Crystal & Case & Theory & Density of electronic states g(E) within roughly 0.2 eV on either side of the Fermi level [states/eV per atom] & Stress along the uniaxial loading direction (positive for tension) [GPa] \\
\hline
C54-titanium disilicide & [001] axis strained uniaxially by +2.4% & SCAN+rVV10 & 0.362 & 8.581 \\